First-principles data

r²SCAN+rVV10 predicts that the reaction Al-O + H2O → Al-OH + H-O of one molecule with one Al-O bond in amorphous Al2O3 (at one 1.83 Å bond picked for a low transition state and for a low product, with the attacked Al bonded to 5 O, and the leaving O to 3 Al at angles of 118° and 148° to the bond, in the product) (remark: a learned potential made the glass; other bonds change too) has an Al–O distance (attacked atom to leaving atom) of 3.13 angstrom, an Al–O distance (attacked atom to the molecule's O) of 1.79 angstrom, an internuclear distance r from the transferred H to the O of the attacking molecule of 1.42 angstrom and a distance between the leaving O and the transferred H of 1.05 angstrom.